Calculated properties

* NbCsO3 (Pbcm, No. 57): r²SCAN E_form -2.62 eV per atom
* Cs7Fe8Ge15O48As (P1, No. 1): r2SCAN+U E_form -1.87 eV per atom
* WTa7Gd8O32 (C2, No. 5): r²SCAN E_form -3.44 eV per atom
* Nb5C4H (I4/m, No. 87): r²SCAN E_form -0.64 eV per atom